Calculated properties

fluorinated monoclinic HfO₂(-111) surface (18.3 F/nm²), surface Hf atom (bonded to 3 O and 4 F, and to F of the adsorbate; 2.2 Å below the adsorbate-free surface's top heavy atom) beside intact adsorbed WF6, adsorbed at a surface density of 0.76 × 10¹⁴ per cm² by PBEsol ΔSCF on r²SCAN+rVV10 geometries (remark: its lab check passed, but had no case like this; the surface is metastable, as it has a lower form; a bond of the surface opens; less sure for a transition metal in a compound) -> ΔEB(Hf 4f7/2) relative to the substrate line 1.04 eV